Calculated properties

Within HSE06 + transition-state theory with a kT/h prefactor, a Si DB with three Si nearest neighbours near the interface of Si(001)/SiO₂/HfO₂ (0.4 Å into the Si from interface 1, the upper (001) face of Si against SiO2, total charge 0, reaction: Si-H → bare Si + H in a nearby bond) (remark: one path at one site in one model; this method missed its lab check) is found to have a lg(kf/s⁻¹), ZPE-corrected, at 125 °C of -18.4 and a lg(kf/s⁻¹), ZPE-corrected, at 400 °C of -5.4.
A Si dangling bond (backed by three Si, a centre of the Pb family) near the interface of SiO₂/Si(001) (model 2) (1.2 Å into the Si from interface 2, total charge 0, reaction: Si• + H2 → Si-H + H) was studied in HSE06 + transition-state theory with a kT/h prefactor (remark: one path at one site in one model; the released atom ends up bonded, not free; this method missed its lab check), where its lg(kf/s⁻¹), ZPE-corrected, at 125 °C equals 8.0, its lg(kf/s⁻¹), ZPE-corrected, at 400 °C equals 10.3, its base-10 logarithm of the reverse rate constant (s⁻¹) including zero-point energy at 125 °C equals 6.6 and its base-10 logarithm of the reverse rate constant (s⁻¹) including zero-point energy at 400 °C equals 9.4.
a regular Zn-O bond near the boundary between an amorphous SiO₂ layer and its amorphous InGaZnO₄ underlayer (model 2) (0.1 Å into the amorphous SiO2 from interface 1, total charge 0, reaction: Zn-O + HF → Zn-F + H-O) was studied in HISS + transition-state theory with a kT/h prefactor (remark: one path at one site in one model; an end point may not be fully relaxed; may include a change elsewhere in the stack; not checked against measurements), where its lg(kf/s⁻¹), ZPE-corrected, at 125 °C equals 5.5, its lg(kf/s⁻¹), ZPE-corrected, at 400 °C equals 8.7, its base-10 logarithm of the reverse rate constant (s⁻¹) including zero-point energy at 125 °C equals -0.2 and its base-10 logarithm of the reverse rate constant (s⁻¹) including zero-point energy at 400 °C equals 5.4.
Within r2SCAN+rVV10 + transition-state theory with a kT/h prefactor, a regular Si-N bond near the interface of Si2N2O on Si(001) (2.2 Å into the amorphous Si2N2O from interface 1, total charge 0, reaction: Si-N + H2 → Si-H + H-N) (remark: one path at one site in one model; not checked against measurements) is found to have a lg(kf/s⁻¹), ZPE-corrected, at 125 °C of 1.6, a lg(kf/s⁻¹), ZPE-corrected, at 400 °C of 6.4, a base-10 logarithm of the reverse rate constant (s⁻¹) including zero-point energy at 125 °C of -6.9 and a base-10 logarithm of the reverse rate constant (s⁻¹) including zero-point energy at 400 °C of 1.4.
Within HISS + transition-state theory with a kT/h prefactor, non-defect O atom near the interface of a-In₃GaZn₂O₈ with an a-HfO₂ overlayer (3.4 Å into the amorphous HfO2 from interface 1, total charge +1, reaction: among the atoms of O-H, a step that breaks O-H and forms Zn-O and O-H) (remark: one path at one site in one model; a more direct path may be much lower; not checked against measurements) is found to have a lg(kf/s⁻¹), ZPE-corrected, at 125 °C of -5.2, a lg(kf/s⁻¹), ZPE-corrected, at 400 °C of 2.4, a base-10 logarithm of the reverse rate constant (s⁻¹) including zero-point energy at 125 °C of -5.1 and a base-10 logarithm of the reverse rate constant (s⁻¹) including zero-point energy at 400 °C of 2.5.
A Si dangling bond (backed by two Si and one Ge, a centre of the Pb family) near the interface of SiO2 on Si0.75Ge0.25(001) strained to Si (0.9 Å into the Si0.75Ge0.25 from interface 1, total charge +1, reaction: Si-H + H on an anion → bare Si + H2) was studied in HISS + transition-state theory with a kT/h prefactor (remark: one path at one site in one model; an end point may not be fully relaxed; the reactants have a lower arrangement; the same calculation in HSE06 missed its lab check), where its lg(kf/s⁻¹), ZPE-corrected, at 125 °C equals 5.1 and its lg(kf/s⁻¹), ZPE-corrected, at 400 °C equals 8.5.
Within r2SCAN + transition-state theory with a kT/h prefactor, an N vacancy near the interface of SiO2 on the polar faces of GaN (3.9 Å into the GaN from interface 1, the Ga face, (0001), of GaN against SiO2, total charge +2, reaction: H in the N vacancy → the vacancy + H on a nearby anion) (remark: one path at one site in one model; not checked against measurements) is found to have a lg(kf/s⁻¹), ZPE-corrected, at 125 °C of -14.8, a lg(kf/s⁻¹), ZPE-corrected, at 400 °C of -3.2, a base-10 logarithm of the reverse rate constant (s⁻¹) including zero-point energy at 125 °C of -1.2 and a base-10 logarithm of the reverse rate constant (s⁻¹) including zero-point energy at 400 °C of 4.8.
a regular C-C bond site near the 4H-SiC/SiO₂ interface (polar (0001)/(000-1) faces, model 4) (1.1 Å into the 4H-SiC from interface 1, the Si face, (0001), of 4H-SiC against SiO2, total charge 0, reaction: C-C + H2O → C-OH + H-C) was studied in HSE06 + transition-state theory with a kT/h prefactor (remark: one path at one site in one model; not checked against measurements), where its lg(kf/s⁻¹), ZPE-corrected, at 125 °C equals -30.9, its lg(kf/s⁻¹), ZPE-corrected, at 400 °C equals -12.8, its base-10 logarithm of the reverse rate constant (s⁻¹) including zero-point energy at 125 °C equals -11.1 and its base-10 logarithm of the reverse rate constant (s⁻¹) including zero-point energy at 400 °C equals -1.1.
an Si2=N• dangling bond near the Si₄O₅N₂/Si(001) interface (4.6 Å into the amorphous Si4O5N2 from interface 2, total charge 0, reaction: N-H + H′2 → N-H′ + HH′) was studied in r2SCAN + transition-state theory with a kT/h prefactor (remark: one path at one site in one model; the reactants have a lower arrangement; not checked against measurements), where its lg(kf/s⁻¹), ZPE-corrected, at 125 °C equals -25.0 and its lg(kf/s⁻¹), ZPE-corrected, at 400 °C equals -9.3.
missing O atom near the interface of a HfO₂ film on Si(001) (0.3 Å into the amorphous HfO2 from interface 1, the upper (001) face of Si against HfO2, total charge 0, reaction: among the atoms of the O vacancy + H2, a step that breaks Si-H, Si-H and O-Hf and forms Si-H and Si-H) was studied in r2SCAN+rVV10 + transition-state theory with a kT/h prefactor (remark: one path at one site in one model; a more direct path may be much lower; not checked against measurements), where its lg(kf/s⁻¹), ZPE-corrected, at 125 °C equals -0.3, its lg(kf/s⁻¹), ZPE-corrected, at 400 °C equals 5.3, its base-10 logarithm of the reverse rate constant (s⁻¹) including zero-point energy at 125 °C equals 3.5 and its base-10 logarithm of the reverse rate constant (s⁻¹) including zero-point energy at 400 °C equals 7.6.
Within HSE06 + transition-state theory with a kT/h prefactor, near-interfacial V_O in an amorphous Al₂O₃/InGaZnO₄ bilayer, both layers amorphous (5.1 Å into the amorphous Al2O3 from interface 2, total charge 0, reaction: the O vacancy + H2 → 2 H on its cations) (remark: one path at one site in one model; not checked against measurements) is found to have a lg(kf/s⁻¹), ZPE-corrected, at 125 °C of 5.5, a lg(kf/s⁻¹), ZPE-corrected, at 400 °C of 8.8, a base-10 logarithm of the reverse rate constant (s⁻¹) including zero-point energy at 125 °C of -8.1 and a base-10 logarithm of the reverse rate constant (s⁻¹) including zero-point energy at 400 °C of 0.7.
Within HSE06 + transition-state theory with a kT/h prefactor, ordinary Hf–O bond in the vicinity of the interface of amorphous HfO₂ on amorphous In₂O₃ (1.5 Å into the amorphous HfO2 from interface 2, total charge 0, reaction: among the atoms of Hf-O + H2, a step that breaks In-O, In-O, In-O, In-O, In-O, O-Hf and H-H and forms In-O, In-O, In-O, In-O, In-O, In-O, In-O, O-H and O-H) (remark: one path at one site in one model; a more direct path may be much lower; an end point may not be fully relaxed; may include a change elsewhere in the stack; more than one step, with one saddle converged; not checked against measurements) is found to have a lg(kf/s⁻¹), ZPE-corrected, at 125 °C of 0.1 and a lg(kf/s⁻¹), ZPE-corrected, at 400 °C of 5.6.
Within HSE06 + transition-state theory with a kT/h prefactor, a dangling bond on a Ga atom back-bonded to two As and one O, near the interface between Al₂O₃ and GaAs(001) terminated by Ga (0.8 Å into the GaAs from interface 1, the upper cation-terminated (001) face of GaAs against Al2O3, total charge 0, reaction: Ga-H → bare Ga + H in a nearby bond) (remark: one path at one site in one model; the bonds that change differ from those named; a higher saddle may be missing; more than one step, with one saddle converged; not checked against measurements) is found to have a lg(kf/s⁻¹), ZPE-corrected, at 125 °C of -13.8, a lg(kf/s⁻¹), ZPE-corrected, at 400 °C of -2.7, a base-10 logarithm of the reverse rate constant (s⁻¹) including zero-point energy at 125 °C of 4.8 and a base-10 logarithm of the reverse rate constant (s⁻¹) including zero-point energy at 400 °C of 8.3.
a near-interface N dangling bond in Al₂O₃/Al₀.₂₅Ga₀.₇₅N(0001) with two N-Ga back bonds and one N-Al back bond (1.1 Å into the Al0.25Ga0.75N from interface 2, the N face, (000-1), of Al0.25Ga0.75N against Al2O3, total charge 0, reaction: N-H + H′2 → N-H′ + HH′) was studied in RPBE + transition-state theory with a kT/h prefactor (remark: one path at one site in one model; not checked against measurements), where its lg(kf/s⁻¹), ZPE-corrected, at 125 °C equals -15.9, its lg(kf/s⁻¹), ZPE-corrected, at 400 °C equals -3.9, its base-10 logarithm of the reverse rate constant (s⁻¹) including zero-point energy at 125 °C equals -16.0 and its base-10 logarithm of the reverse rate constant (s⁻¹) including zero-point energy at 400 °C equals -3.9.
Within r2SCAN + transition-state theory with a kT/h prefactor, a Si dangling bond (back-bonded to two Ge and one Si) near the HfO₂/SiO₂/Si₀.₇₅Ge₀.₂₅(001) interface with Si₀.₇₅Ge₀.₂₅ strained to Si (0.6 Å into the Si0.75Ge0.25 from interface 4, the lower (001) face of Si0.75Ge0.25 against SiO2, total charge 0, reaction: Si-H → bare Si + H in a nearby bond) (remark: one path at one site in one model; the same calculation in HSE06 missed its lab check) is found to have a lg(kf/s⁻¹), ZPE-corrected, at 125 °C of -18.1, a lg(kf/s⁻¹), ZPE-corrected, at 400 °C of -5.2, a base-10 logarithm of the reverse rate constant (s⁻¹) including zero-point energy at 125 °C of 3.4 and a base-10 logarithm of the reverse rate constant (s⁻¹) including zero-point energy at 400 °C of 7.5.
Within RPBE + transition-state theory with a kT/h prefactor, ordinary Zn–O bond in the vicinity of the interface of amorphous Al₂O₃ on amorphous InGa₃Zn₂O₈ (0.5 Å into the amorphous InGa3Zn2O8 from interface 2, total charge 0, reaction: among the atoms of Zn-O + H2O, a step that breaks O-Al, Al-O and O-H and forms In-O, O-Al and O-H) (remark: one path at one site in one model; a more direct path may be much lower; not checked against measurements) is found to have a lg(kf/s⁻¹), ZPE-corrected, at 125 °C of 6.7, a lg(kf/s⁻¹), ZPE-corrected, at 400 °C of 9.4, a base-10 logarithm of the reverse rate constant (s⁻¹) including zero-point energy at 125 °C of 9.0 and a base-10 logarithm of the reverse rate constant (s⁻¹) including zero-point energy at 400 °C of 10.9.